disordered RuO₂ layer on Ru(0001) with 3.8 OH per nm² (a model of ruthenium's native oxide) versus amorphous SiO₂ with 4.1 OH per nm², initial uptake of trichloro(cyclopentadienyl)hafnium with no inhibitor, under 10 Pa of precursor; transition-state theory on r²SCAN+rVV10 (no better than guessing on published processes) (remark: this method missed its lab check on sticking probabilities; first steps on ideal surfaces, not a film's selectivity; one patch of a glass that a learned potential made; the slab has a lower form; this approach missed its lab check on selectivity; uptake on SiO2 may be too low; uptake on oxidised Ru may be too high); log₁₀ of the uptake selectivity ratio, oxidized Ru over SiO₂, at 150 °C: 1.2; log₁₀ of the uptake selectivity ratio, oxidized Ru over SiO₂, at 250 °C: 2.2; log₁₀ of the uptake selectivity ratio, oxidized Ru over SiO₂, at 350 °C: 2.8